Calculations on Cd$_2$Si$_2$SbAs$_3$ (C2, monoclinic) with AMSET without the carriers' screening of phonons (r²SCAN's bands fitted to HSE06's, with spin-orbit coupling) yield a POP share of the total electron scattering rate at room temperature (pure crystal) of 96 %, an n-type power factor anisotropy at room temperature (AMSET, best-axis peak over worst-axis value at the same doping) of 1.1, an AMSET-calculated best-axis power factor (PF) at room temperature, maximized over electron concentration of 8.6 μW/(cm K²), an electron conductivity σ$_n$ at room temperature (10¹⁹ electrons/cm³, AMSET) of 1056 S/cm and an AMSET-calculated mobility at room temperature for an electron concentration of 10¹⁹ cm⁻³ of 659 cm2/V·s.
Calculations on bismuth scandium selenide (Bi$_3$ScSe$_6$) (P2$_1$/m, monoclinic) with AMSET without the carriers' screening of phonons (r²SCAN's bands fitted to HSE06's, with spin-orbit coupling) yield a POP share of the total electron scattering rate at room temperature (pure crystal) of 87 %, an n-type power factor anisotropy at room temperature (AMSET, best-axis peak over worst-axis value at the same doping) of 20.0, an AMSET-calculated best-axis power factor (PF) at room temperature, maximized over electron concentration of 9.7 μW/(cm K²), an electron conductivity σ$_n$ at room temperature (10¹⁹ electrons/cm³, AMSET) of 41 S/cm and an AMSET-calculated mobility at room temperature for an electron concentration of 10¹⁹ cm⁻³ of 25 cm2/V·s.
With AMSET without the carriers' screening of phonons (r²SCAN's bands fitted to HSE06's, with spin-orbit coupling), we obtain for K$_3$SiTe$_3$ (C2/m, monoclinic) a POP share of the total electron scattering rate at room temperature (pure crystal) of 100 %, an n-type power factor anisotropy at room temperature (AMSET, best-axis peak over worst-axis value at the same doping) of 2.0, an AMSET-calculated best-axis power factor (PF) at room temperature, maximized over electron concentration of 3.3 μW/(cm K²), an electron conductivity σ$_n$ at room temperature (10¹⁹ electrons/cm³, AMSET) of 20 S/cm and an AMSET-calculated mobility at room temperature for an electron concentration of 10¹⁹ cm⁻³ of 13 cm2/V·s.
Calculations on gold scandium sulfide (AuScS$_2$) (R$\bar{3}$m, rhombohedral) with AMSET without the carriers' screening of phonons (r²SCAN's bands fitted to HSE06's, with spin-orbit coupling) yield a POP share of the total electron scattering rate at room temperature (pure crystal) of 94 %, an n-type power factor anisotropy at room temperature (AMSET, best-axis peak over worst-axis value at the same doping) of 1.4, an AMSET-calculated best-axis power factor (PF) at room temperature, maximized over electron concentration of 15.7 μW/(cm K²), an electron conductivity σ$_n$ at room temperature (10¹⁹ electrons/cm³, AMSET) of 64 S/cm and an AMSET-calculated mobility at room temperature for an electron concentration of 10¹⁹ cm⁻³ of 40 cm2/V·s.
Calculations on Sb$_2$TeS$_2$ (R3m, rhombohedral) with AMSET without the carriers' screening of phonons (r²SCAN's bands fitted to HSE06's, with spin-orbit coupling) yield a POP share of the total electron scattering rate at room temperature (pure crystal) of 85 %, an n-type power factor anisotropy at room temperature (AMSET, best-axis peak over worst-axis value at the same doping) of 2.6, an AMSET-calculated best-axis power factor (PF) at room temperature, maximized over electron concentration of 5.0 μW/(cm K²), an electron conductivity σ$_n$ at room temperature (10¹⁹ electrons/cm³, AMSET) of 175 S/cm and an AMSET-calculated mobility at room temperature for an electron concentration of 10¹⁹ cm⁻³ of 109 cm2/V·s.
Calculations on chalcopyrite BeSnAs$_2$ with AMSET without the carriers' screening of phonons (r²SCAN's bands fitted to HSE06's, with spin-orbit coupling) yield a POP share of the total electron scattering rate at room temperature (pure crystal) of 96 %, an n-type power factor anisotropy at room temperature (AMSET, best-axis peak over worst-axis value at the same doping) of 9.6, an AMSET-calculated best-axis power factor (PF) at room temperature, maximized over electron concentration of 29.7 μW/(cm K²), an electron conductivity σ$_n$ at room temperature (10¹⁹ electrons/cm³, AMSET) of 293 S/cm and an AMSET-calculated mobility at room temperature for an electron concentration of 10¹⁹ cm⁻³ of 183 cm2/V·s.
Calculations on bismuth indium sulfide (Bi$_3$InS$_6$) (R3m, rhombohedral) with AMSET without the carriers' screening of phonons (r²SCAN's bands fitted to HSE06's, with spin-orbit coupling) yield a POP share of the total electron scattering rate at room temperature (pure crystal) of 87 %, an n-type power factor anisotropy at room temperature (AMSET, best-axis peak over worst-axis value at the same doping) of 301.7, an AMSET-calculated best-axis power factor (PF) at room temperature, maximized over electron concentration of 4.0 μW/(cm K²), an electron conductivity σ$_n$ at room temperature (10¹⁹ electrons/cm³, AMSET) of 92 S/cm and an AMSET-calculated mobility at room temperature for an electron concentration of 10¹⁹ cm⁻³ of 58 cm2/V·s.
With AMSET (r²SCAN's bands fitted to HSE06's, with spin-orbit coupling), we obtain for zirconium(IV) selenide (P$\bar{3}$m1, trigonal) a POP share of the total electron scattering rate at room temperature (pure crystal) of 96 %, an n-type power factor anisotropy at room temperature (AMSET, best-axis peak over worst-axis value at the same doping) of 3.5, an AMSET-calculated best-axis power factor (PF) at room temperature, maximized over electron concentration of 46.8 μW/(cm K²), an electron conductivity σ$_n$ at room temperature (10¹⁹ electrons/cm³, AMSET) of 117 S/cm and an AMSET-calculated mobility at room temperature for an electron concentration of 10¹⁹ cm⁻³ of 73 cm2/V·s.
Calculations on In2TeSe4 (I4/m) with AMSET without the carriers' screening of phonons (r²SCAN's bands fitted to HSE06's, with spin-orbit coupling) yield a POP share of the total electron scattering rate at room temperature (pure crystal) of 99 %, an n-type power factor anisotropy at room temperature (AMSET, best-axis peak over worst-axis value at the same doping) of 1.0, an AMSET-calculated best-axis power factor (PF) at room temperature, maximized over electron concentration of 9.0 μW/(cm K²), an electron conductivity σ$_n$ at room temperature (10¹⁹ electrons/cm³, AMSET) of 162 S/cm and an AMSET-calculated mobility at room temperature for an electron concentration of 10¹⁹ cm⁻³ of 101 cm2/V·s.
With AMSET without the carriers' screening of phonons (r²SCAN's bands fitted to HSE06's, with spin-orbit coupling), we obtain for thallium silver telluride (Tl$_3$AgTe$_2$) (P2$_1$/c, monoclinic) a POP share of the total electron scattering rate at room temperature (pure crystal) of 98 %, an n-type power factor anisotropy at room temperature (AMSET, best-axis peak over worst-axis value at the same doping) of 1.5, an AMSET-calculated best-axis power factor (PF) at room temperature, maximized over electron concentration of 22.7 μW/(cm K²), an electron conductivity σ$_n$ at room temperature (10¹⁹ electrons/cm³, AMSET) of 324 S/cm and an AMSET-calculated mobility at room temperature for an electron concentration of 10¹⁹ cm⁻³ of 202 cm2/V·s.
Calculations on barium copper scandium oxide (Ba$_2$CuScO$_4$) (P4/mmm, tetragonal) with AMSET without the carriers' screening of phonons (r²SCAN's bands fitted to HSE06's, with spin-orbit coupling) yield a POP share of the total electron scattering rate at room temperature (pure crystal) of 98 %, an n-type power factor anisotropy at room temperature (AMSET, best-axis peak over worst-axis value at the same doping) of 2.6, an AMSET-calculated best-axis power factor (PF) at room temperature, maximized over electron concentration of 2.4 μW/(cm K²), an electron conductivity σ$_n$ at room temperature (10¹⁹ electrons/cm³, AMSET) of 9 S/cm and an AMSET-calculated mobility at room temperature for an electron concentration of 10¹⁹ cm⁻³ of 6 cm2/V·s.
With AMSET without the carriers' screening of phonons (r²SCAN's bands fitted to HSE06's, with spin-orbit coupling), we obtain for chalcopyrite copper aluminum sulfide a POP share of the total electron scattering rate at room temperature (pure crystal) of 90 %, an n-type power factor anisotropy at room temperature (AMSET, best-axis peak over worst-axis value at the same doping) of 1.1, an AMSET-calculated best-axis power factor (PF) at room temperature, maximized over electron concentration of 10.3 μW/(cm K²), an electron conductivity σ$_n$ at room temperature (10¹⁹ electrons/cm³, AMSET) of 161 S/cm and an AMSET-calculated mobility at room temperature for an electron concentration of 10¹⁹ cm⁻³ of 100 cm2/V·s.
With AMSET without the carriers' screening of phonons (r²SCAN's bands fitted to HSE06's, with spin-orbit coupling), we obtain for alpha-germanium monoselenide a POP share of the total electron scattering rate at room temperature (pure crystal) of 78 %, an n-type power factor anisotropy at room temperature (AMSET, best-axis peak over worst-axis value at the same doping) of 2.4, an AMSET-calculated best-axis power factor (PF) at room temperature, maximized over electron concentration of 51.0 μW/(cm K²), an electron conductivity σ$_n$ at room temperature (10¹⁹ electrons/cm³, AMSET) of 146 S/cm and an AMSET-calculated mobility at room temperature for an electron concentration of 10¹⁹ cm⁻³ of 91 cm2/V·s.
Calculations on Zn$_2$Ge$_2$AsP$_3$ (C2, monoclinic) with AMSET without the carriers' screening of phonons (r²SCAN's bands fitted to HSE06's, with spin-orbit coupling) yield a POP share of the total electron scattering rate at room temperature (pure crystal) of 88 %, an n-type power factor anisotropy at room temperature (AMSET, best-axis peak over worst-axis value at the same doping) of 1.2, an AMSET-calculated best-axis power factor (PF) at room temperature, maximized over electron concentration of 57.2 μW/(cm K²), an electron conductivity σ$_n$ at room temperature (10¹⁹ electrons/cm³, AMSET) of 323 S/cm and an AMSET-calculated mobility at room temperature for an electron concentration of 10¹⁹ cm⁻³ of 202 cm2/V·s.
Calculations on Sb$_2$TeSe$_2$ (R$\bar{3}$m, rhombohedral) with AMSET without the carriers' screening of phonons (r²SCAN's bands fitted to HSE06's, with spin-orbit coupling) yield a POP share of the total electron scattering rate at room temperature (pure crystal) of 97 %, an n-type power factor anisotropy at room temperature (AMSET, best-axis peak over worst-axis value at the same doping) of 2.0, an AMSET-calculated best-axis power factor (PF) at room temperature, maximized over electron concentration of 19.0 μW/(cm K²), an electron conductivity σ$_n$ at room temperature (10¹⁹ electrons/cm³, AMSET) of 578 S/cm and an AMSET-calculated mobility at room temperature for an electron concentration of 10¹⁹ cm⁻³ of 361 cm2/V·s.
With AMSET without the carriers' screening of phonons (r²SCAN's bands fitted to HSE06's, with spin-orbit coupling), we obtain for indium tin telluride (In$_4$SnTe$_7$) (Pmn2$_1$, orthorhombic) a POP share of the total electron scattering rate at room temperature (pure crystal) of 94 %, an n-type power factor anisotropy at room temperature (AMSET, best-axis peak over worst-axis value at the same doping) of 4.1, an AMSET-calculated best-axis power factor (PF) at room temperature, maximized over electron concentration of 6.6 μW/(cm K²), an electron conductivity σ$_n$ at room temperature (10¹⁹ electrons/cm³, AMSET) of 73 S/cm and an AMSET-calculated mobility at room temperature for an electron concentration of 10¹⁹ cm⁻³ of 46 cm2/V·s.
Calculations on HgTeSe$_2$ (C2/m, monoclinic) with AMSET without the carriers' screening of phonons (r²SCAN's bands fitted to HSE06's, with spin-orbit coupling) yield a POP share of the total electron scattering rate at room temperature (pure crystal) of 94 %, an n-type power factor anisotropy at room temperature (AMSET, best-axis peak over worst-axis value at the same doping) of 3.2, an AMSET-calculated best-axis power factor (PF) at room temperature, maximized over electron concentration of 23.2 μW/(cm K²), an electron conductivity σ$_n$ at room temperature (10¹⁹ electrons/cm³, AMSET) of 144 S/cm and an AMSET-calculated mobility at room temperature for an electron concentration of 10¹⁹ cm⁻³ of 90 cm2/V·s.
With AMSET without the carriers' screening of phonons (r²SCAN's bands fitted to HSE06's, with spin-orbit coupling), we obtain for BiSc(BO$_3$)$_2$ (R$\bar{3}$, rhombohedral) a POP share of the total electron scattering rate at room temperature (pure crystal) of 92 %, an n-type power factor anisotropy at room temperature (AMSET, best-axis peak over worst-axis value at the same doping) of 1.2, an AMSET-calculated best-axis power factor (PF) at room temperature, maximized over electron concentration of 3.3 μW/(cm K²), an electron conductivity σ$_n$ at room temperature (10¹⁹ electrons/cm³, AMSET) of 9 S/cm and an AMSET-calculated mobility at room temperature for an electron concentration of 10¹⁹ cm⁻³ of 5 cm2/V·s.
Calculations on cadmium beryllium telluride (Cd$_3$BeTe$_4$) (P$\bar{4}$3m, cubic) with AMSET (r²SCAN's bands fitted to HSE06's, with spin-orbit coupling) yield a POP share of the total electron scattering rate at room temperature (pure crystal) of 97 %, an n-type power factor anisotropy at room temperature (AMSET, best-axis peak over worst-axis value at the same doping) of 1.0, an AMSET-calculated best-axis power factor (PF) at room temperature, maximized over electron concentration of 7.0 μW/(cm K²), an electron conductivity σ$_n$ at room temperature (10¹⁹ electrons/cm³, AMSET) of 694 S/cm and an AMSET-calculated mobility at room temperature for an electron concentration of 10¹⁹ cm⁻³ of 433 cm2/V·s.
With AMSET without the carriers' screening of phonons (r²SCAN's bands fitted to HSE06's, with spin-orbit coupling), we obtain for yttrium scandium nitride (YSc$_2$N$_3$) (P$\bar{3}$m1, trigonal) a POP share of the total electron scattering rate at room temperature (pure crystal) of 96 %, an n-type power factor anisotropy at room temperature (AMSET, best-axis peak over worst-axis value at the same doping) of 1.0, an AMSET-calculated best-axis power factor (PF) at room temperature, maximized over electron concentration of 27.4 μW/(cm K²), an electron conductivity σ$_n$ at room temperature (10¹⁹ electrons/cm³, AMSET) of 707 S/cm and an AMSET-calculated mobility at room temperature for an electron concentration of 10¹⁹ cm⁻³ of 441 cm2/V·s.
Calculations on copper gallium tin selenide (CuGaSnSe$_4$) (I$\bar{4}$, tetragonal) with AMSET without the carriers' screening of phonons (r²SCAN's bands fitted to HSE06's, with spin-orbit coupling) yield a POP share of the total electron scattering rate at room temperature (pure crystal) of 97 %, an n-type power factor anisotropy at room temperature (AMSET, best-axis peak over worst-axis value at the same doping) of 1.4, an AMSET-calculated best-axis power factor (PF) at room temperature, maximized over electron concentration of 5.3 μW/(cm K²), an electron conductivity σ$_n$ at room temperature (10¹⁹ electrons/cm³, AMSET) of 349 S/cm and an AMSET-calculated mobility at room temperature for an electron concentration of 10¹⁹ cm⁻³ of 218 cm2/V·s.
Calculations on niobium selenide (Nb$_2$Se$_9$) (P$\bar{1}$, triclinic) with AMSET without the carriers' screening of phonons (r²SCAN's bands fitted to HSE06's, with spin-orbit coupling) yield a POP share of the total electron scattering rate at room temperature (pure crystal) of 90 %, an n-type power factor anisotropy at room temperature (AMSET, best-axis peak over worst-axis value at the same doping) of 18.9, an AMSET-calculated best-axis power factor (PF) at room temperature, maximized over electron concentration of 21.8 μW/(cm K²), an electron conductivity σ$_n$ at room temperature (10¹⁹ electrons/cm³, AMSET) of 15 S/cm and an AMSET-calculated mobility at room temperature for an electron concentration of 10¹⁹ cm⁻³ of 10 cm2/V·s.
With AMSET without the carriers' screening of phonons (r²SCAN's bands fitted to HSE06's, with spin-orbit coupling), we obtain for magnesium zinc sulfide (MgZn$_2$S$_3$) (Cmc2$_1$, orthorhombic) a POP share of the total electron scattering rate at room temperature (pure crystal) of 90 %, an n-type power factor anisotropy at room temperature (AMSET, best-axis peak over worst-axis value at the same doping) of 1.1, an AMSET-calculated best-axis power factor (PF) at room temperature, maximized over electron concentration of 2.2 μW/(cm K²), an electron conductivity σ$_n$ at room temperature (10¹⁹ electrons/cm³, AMSET) of 144 S/cm and an AMSET-calculated mobility at room temperature for an electron concentration of 10¹⁹ cm⁻³ of 90 cm2/V·s.
With AMSET without the carriers' screening of phonons (r²SCAN's bands fitted to HSE06's, with spin-orbit coupling), we obtain for ordered Cd$_{0.8}$Zn$_{0.2}$Se (R3m, rhombohedral) a POP share of the total electron scattering rate at room temperature (pure crystal) of 96 %, an n-type power factor anisotropy at room temperature (AMSET, best-axis peak over worst-axis value at the same doping) of 1.0, an AMSET-calculated best-axis power factor (PF) at room temperature, maximized over electron concentration of 2.8 μW/(cm K²), an electron conductivity σ$_n$ at room temperature (10¹⁹ electrons/cm³, AMSET) of 355 S/cm and an AMSET-calculated mobility at room temperature for an electron concentration of 10¹⁹ cm⁻³ of 222 cm2/V·s.